Computed values

## TiMn2Ge(110) (Fm-3m)
r2SCAN+rVV10 results
work function φ: 4.3 eV